With r2SCAN+rVV10, we obtain for orthorhombic LaGaO3(100) with a tetragonal MgF2(100) overlayer an interfacial work of separation of 1.65 J/m^2, a closest atomic contact across the interface of 1.95 angstrom and a potential step due to the interface dipole of 1.34 eV.
With r2SCAN+rVV10, we obtain for fluorite CaF2(111) with a rhombohedral KNdTe2(0001) overlayer an interfacial work of separation of 0.170 J/m^2, a closest atomic contact across the interface of 2.71 angstrom and a potential step due to the interface dipole of -0.346 eV.
Calculations on cubic Ge(111) with a hexagonal SrIn2P2(0001) overlayer with r2SCAN+rVV10 yield an interfacial work of separation of 2.93 J/m^2, a closest atomic contact across the interface of 2.62 angstrom and a potential step due to the interface dipole of -0.745 eV.
With r2SCAN+rVV10, we obtain for orthorhombic MoO3(100) with a hexagonal LaCu2(10-10) overlayer (remark: this method failed a lab check: work of separation) an interfacial work of separation of 4.09 J/m^2.
With r2SCAN+rVV10, we obtain for a film of Tl(0001) on Mo2N(101) an interfacial work of separation of 1.63 J/m^2, a work of adhesion (capped at twice the metal surface energy) of 0.938 J/m^2, a Young's contact angle of 0 deg and an interlayer distance at the interface of 2.09 angstrom.
With r2SCAN+rVV10, we obtain for monoclinic SrBi2O4(100) with a tetragonal MoSi2(101) overlayer (remark: this method failed a lab check: work of separation) an interfacial work of separation of 0.614 J/m^2.
Calculations on cubic KBr(100) with an orthorhombic GeF2(011) overlayer with r2SCAN+rVV10 yield an interfacial work of separation of 0.314 J/m^2, a closest atomic contact across the interface of 2.66 angstrom and a potential step due to the interface dipole of 0.574 eV.
Calculations on R-3m RbLaSe2(0001) on P-3m1 CaI2(0001) with r2SCAN+rVV10 yield an interfacial work of separation of 0.148 J/m^2, a closest atomic contact across the interface of 3.82 angstrom and a potential step due to the interface dipole of -0.477 eV.
With r2SCAN+rVV10, we obtain for cubic KZnF3(110) with a cubic SiGe(110) overlayer an interfacial work of separation of 1.40 J/m^2, a closest atomic contact across the interface of 1.65 angstrom and a potential step due to the interface dipole of 0.457 eV.
Calculations on cubic HoTe(100) with a trigonal Ta2C(10-10) overlayer with r2SCAN+rVV10 yield an interfacial work of separation of 2.86 J/m^2, a closest atomic contact across the interface of 2.25 angstrom and a contact potential difference (CPD) of 1.97 eV.
Calculations on cubic GaP(100) with a tetragonal TiAl(001) overlayer, fit 2 with r2SCAN+rVV10 (remark: this method failed a lab check: work of separation) yield an interfacial work of separation of 3.75 J/m^2.
With r2SCAN+rVV10, we obtain for cubic PbSe(100) with a tetragonal MgSiAs2(101) overlayer an interfacial work of separation of 0.602 J/m^2, a closest atomic contact across the interface of 2.49 angstrom and a potential step due to the interface dipole of 0.749 eV.
With r2SCAN+rVV10, we obtain for monoclinic BiO2(100) with a cubic TiIr3(100) overlayer (remark: this method failed a lab check: work of separation) an interfacial work of separation of 4.98 J/m^2.
Calculations on cubic SrTiO3(110) with a rhombohedral ZnSnO3(11-20) overlayer with r2SCAN+rVV10 yield an interfacial work of separation of 2.84 J/m^2, a closest atomic contact across the interface of 1.90 angstrom and a potential step due to the interface dipole of 1.29 eV.
Calculations on Pna21 BeSiN2(010) on F-43m InSb(110) with r2SCAN+rVV10 yield an interfacial work of separation of 0.685 J/m^2, a closest atomic contact across the interface of 2.13 angstrom and a potential step due to the interface dipole of 0.698 eV.
With r2SCAN+rVV10, we obtain for trigonal Ti3O(10-11) with a fcc Al(111) overlayer, fit 3 an interfacial work of separation of 3.44 J/m^2, a closest atomic contact across the interface of 2.61 angstrom and a contact potential difference (CPD) of 0.528 eV.
With r2SCAN+rVV10, we obtain for I41/amd Sn(100) on Pm-3m CoAl(110) an interfacial work of separation of 2.11 J/m^2, a closest atomic contact across the interface of 2.61 angstrom and a contact potential difference (CPD) of -0.921 eV.
Calculations on α-B6O(01-12) with a fcc Rh(100) overlayer, fit 2 with r2SCAN+rVV10 (remark: this method failed a lab check: work of separation) yield an interfacial work of separation of 3.72 J/m^2.
Calculations on α-Ga(111) with a hexagonal Ta2AlC(0001) overlayer with r2SCAN+rVV10 yield an interfacial work of separation of 3.61 J/m^2, a closest atomic contact across the interface of 2.64 angstrom and a contact potential difference (CPD) of 0.693 eV.
Calculations on tetragonal ZrO2(100) with a C15 MgCu2(100) overlayer, fit 3 with r2SCAN+rVV10 (remark: this method failed a lab check: work of separation) yield an interfacial work of separation of 1.41 J/m^2.
With r2SCAN+rVV10, we obtain for NaTl-type LiGa(111) with a tetragonal NbP(103) overlayer, fit 2 an interfacial work of separation of 1.55 J/m^2, a closest atomic contact across the interface of 2.36 angstrom and a contact potential difference (CPD) of 1.87 eV.
With r2SCAN+rVV10, we obtain for tetragonal CdZnTe2(100) [zincblende (110)] with a hexagonal Ti(0001) overlayer (remark: this method failed a lab check: work of separation) an interfacial work of separation of 2.23 J/m^2.
Calculations on cubic BaSnO3(110) with an orthorhombic CaZrO3(001) overlayer, fit 2 with r2SCAN+rVV10 yield an interfacial work of separation of 3.08 J/m^2, a closest atomic contact across the interface of 2.07 angstrom and a potential step due to the interface dipole of -0.431 eV.
With r2SCAN+rVV10, we obtain for a film of Pd(001) on MoC(10−10) an interfacial work of separation of 4.49 J/m^2, a work of adhesion (capped at twice the metal surface energy) of 4.20 J/m^2, a Young's contact angle of 0 deg and an interlayer distance at the interface of 1.75 angstrom.